First-principles data

| Crystal | System | Method | Remark | Result |
|---|---|---|---|---|
| amorphous In-Zn-O with In:Zn = 1:2 | In atom (bonded to 4 O at 2.01 to 2.08 Å), non-defective cell, melt-quench realization 5 | LAK on r²SCAN geometries | such values missed their lab check, which had only other elements; a learned potential made the glass | ¹¹⁵In quadrupolar coupling constant C_Q 156 MHz |
| amorphous multicomponent oxide with In, Ga and Zn cations in a mole ratio of 3:1:1 | In atom (bonded to 5 O; to 6 O without the defect; 2.63 Å from the defect) at an O vacancy holding two H (charge +2; as one H on metal and a hydroxyl; the missing O was bonded to 4 In; nearest metals In at 2.1 Å, In at 2.5 Å, In at 2.6 Å, In at 3.1 Å and In at 3.7 Å) | HSE06 on r²SCAN geometries | such values missed their lab check, which had only other elements; a learned potential made the glass | ¹¹⁵In quadrupolar coupling constant C_Q 138 MHz |
| amorphous multicomponent oxide with In, Ga and Zn cations in a mole ratio of 3:2:1 | In atom (bonded to 6 O; 2.62 Å from the defect) at interstitial H (charge -1; as H on metal; nearest metals In at 1.8 Å, Ga at 1.9 Å, Ga at 2.3 Å, In at 2.6 Å and Ga at 3.7 Å) | HSE06 on r²SCAN geometries | such values missed their lab check, which had only other elements; a learned potential made the glass; usually not the lowest form at this charge; includes a lasting rearrangement of the glass | ¹¹⁵In quadrupolar coupling constant C_Q -85 MHz |
| amorphous In-Zn-O with In:Zn = 1:1 | In atom (bonded to 5 O; 2.93 Å from the defect) at interstitial H (charge -1; as a hydroxyl; nearest metals Zn at 2.5 Å, Zn at 2.6 Å, Zn at 2.7 Å, In at 2.9 Å and Zn at 3.2 Å) | r²SCAN | such values missed their lab check, which had only other elements; a learned potential made the glass; it may ionize in a larger cell; metals trap two of the electrons, and in HSE06 such forms are almost never as stable as charge +1 | ¹¹⁵In quadrupolar coupling constant C_Q 300 MHz; asymmetry parameter η of the electric field gradient tensor 0.04 |
| amorphous In-Ga-Zn oxide (In:Ga:Zn = 2:1:3) | In atom (bonded to 6 O; 3.55 Å from the defect) at an O vacancy (charge +2; the missing O was bonded to 1 Ga and 3 Zn; nearest metals Zn at 2.2 Å, Ga at 2.2 Å, Zn at 2.2 Å, Zn at 2.6 Å and Ga at 3.2 Å) | HSE06 on r²SCAN geometries | such values missed their lab check, which had only other elements; a learned potential made the glass; includes a lasting rearrangement of the glass | ¹¹⁵In quadrupolar coupling constant C_Q 207 MHz |
| amorphous In-Zn-O with In:Zn = 2:1 | In atom (bonded to 6 O; 2.71 Å from the defect) at interstitial H (charge +1; as a hydroxyl; nearest metals In at 2.6 Å, In at 2.7 Å, In at 2.7 Å, Zn at 2.8 Å and In at 2.9 Å) | LAK on r²SCAN geometries | such values missed their lab check, which had only other elements; a learned potential made the glass; includes a lasting rearrangement of the glass | ¹¹⁵In quadrupolar coupling constant C_Q 97 MHz |
| amorphous multicomponent oxide with In, Ga and Zn cations in a mole ratio of 10:1:1 | In atom (bonded to 6 O; 3.75 Å from the defect) at an O vacancy (charge +2; the missing O was bonded to 2 In and 1 Ga; nearest metals Ga at 1.3 Å, In at 2.4 Å, In at 2.5 Å, Zn at 2.9 Å and In at 3.3 Å) | HSE06 on r²SCAN geometries | such values missed their lab check, which had only other elements; a learned potential made the glass; includes a lasting rearrangement of the glass; the sign means little, as η is near 1 | ¹¹⁵In quadrupolar coupling constant C_Q -231 MHz |
| amorphous In-Ga-O with In:Ga = 1:1 | In atom (bonded to 5 O; 3.30 Å from the defect) at an O vacancy holding two H (charge 0; as two H on metals; the missing O was bonded to 3 Ga; nearest metals Ga at 1.6 Å, Ga at 2.1 Å, Ga at 2.4 Å, In at 3.3 Å and Ga at 3.4 Å) | LAK on r²SCAN geometries | such values missed their lab check, which had only other elements; a learned potential made the glass; includes a lasting rearrangement of the glass | ¹¹⁵In quadrupolar coupling constant C_Q -169 MHz |
| amorphous In-Zn-O with In:Zn = 1:3 | In atom (bonded to 5 O at 2.05 to 2.32 Å), non-defective cell, melt-quench realization 7 | LAK on r²SCAN geometries | such values missed their lab check, which had only other elements; a learned potential made the glass | ¹¹⁵In quadrupolar coupling constant C_Q -195 MHz |
| amorphous In2O3 (a-In2O3) | In atom (bonded to 5 O and 1 H; to 6 O without the defect; 2.08 Å from the defect) at an O vacancy holding one H (charge +1; as H on metal; the missing O was bonded to 4 In; nearest metals In at 2.1 Å, In at 2.1 Å, In at 2.4 Å, In at 2.5 Å and In at 3.5 Å) | HSE06 on r²SCAN geometries | such values missed their lab check, which had only other elements; a learned potential made the glass; the sign means little, as η is near 1 | ¹¹⁵In quadrupolar coupling constant C_Q 164 MHz |
| amorphous multicomponent oxide with In, Ga and Zn cations in a mole ratio of 4:1:1 | In atom (bonded to 6 O; 2.66 Å from the defect) at interstitial H (charge -1; as a hydroxyl; nearest metals In at 2.6 Å, In at 2.7 Å, In at 2.7 Å, In at 3.0 Å and In at 3.1 Å) | LAK on r²SCAN geometries | such values missed their lab check, which had only other elements; a learned potential made the glass; it may ionize in a larger cell; metals trap two of the electrons, and in HSE06 such forms are almost never as stable as charge +1 | ¹¹⁵In quadrupolar coupling constant C_Q -134 MHz |
| amorphous In-Ga-O with In:Ga = 2:1 | In atom (bonded to 6 O at 2.06 to 2.30 Å) (the lower in coupling of 2 such), non-defective cell, melt-quench realization 7 | r²SCAN with semicore states | such values missed their lab check, which had only other elements; a learned potential made the glass | ¹¹⁵In quadrupolar coupling constant C_Q -244 MHz |
| amorphous multicomponent oxide with In, Ga and Zn cations in a mole ratio of 2:3:1 | In atom (bonded to 5 O at 2.07 to 2.18 Å), non-defective cell, melt-quench realization 7 | r²SCAN with semicore states | such values missed their lab check, which had only other elements; a learned potential made the glass | ¹¹⁵In quadrupolar coupling constant C_Q -154 MHz |
| amorphous In-Ga-Zn oxide (In:Ga:Zn = 1:3:2) | In atom (with a share of the trapped electrons; neighbours O at 2.07, 2.13 and 2.18 Å; nearest metal Zn at 2.80 Å; 1.58 Å from the defect) at an O vacancy (charge 0; the missing O was bonded to 1 In, 2 Ga and 1 Zn; nearest metals In at 1.6 Å, Ga at 2.0 Å, Zn at 2.1 Å, Ga at 2.2 Å and Zn at 3.6 Å) | HSE06 on r²SCAN geometries | such values missed their lab check, which had only other elements; a learned potential made the glass | ¹¹⁵In quadrupolar coupling constant C_Q -294 MHz; asymmetry parameter η of the electric field gradient tensor 0.54 |
| amorphous In-Zn-O with In:Zn = 5:1 | In atom (bonded to 6 O; 2.57 Å from the defect) at interstitial H (charge +1; as a hydroxyl; nearest metals Zn at 2.3 Å, Zn at 2.3 Å, In at 2.5 Å, In at 2.6 Å and In at 2.7 Å) | r²SCAN | such values missed their lab check, which had only other elements; a learned potential made the glass | ¹¹⁵In quadrupolar coupling constant C_Q -235 MHz; asymmetry parameter η of the electric field gradient tensor 0.77 |
| amorphous multicomponent oxide with In, Ga and Zn cations in a mole ratio of 2:1:1 | In atom (bonded to 6 O; 2.87 Å from the defect) at an O vacancy holding one H (charge -1; as H on metal; the missing O was bonded to 1 In, 2 Ga and 1 Zn; nearest metals Ga at 1.6 Å, Ga at 1.6 Å, Zn at 2.1 Å, In at 2.1 Å and In at 3.7 Å) | r²SCAN | such values missed their lab check, which had only other elements; a learned potential made the glass; it may ionize in a larger cell; metals trap two of the electrons, and in HSE06 such forms are almost never as stable as charge +1 | ¹¹⁵In quadrupolar coupling constant C_Q -205 MHz; asymmetry parameter η of the electric field gradient tensor 0.55 |
| amorphous In-Ga-O with In:Ga = 3:1 | In atom (bonded to 6 O; 3.01 Å from the defect) at an O vacancy holding two H (charge +2; as one H on metal and a hydroxyl; the missing O was bonded to 2 In and 2 Ga; nearest metals Ga at 1.8 Å, In at 2.4 Å, Ga at 2.4 Å, In at 2.4 Å and Ga at 3.4 Å) | HSE06 on r²SCAN geometries | such values missed their lab check, which had only other elements; a learned potential made the glass; the sign means little, as η is near 1 | ¹¹⁵In quadrupolar coupling constant C_Q 358 MHz |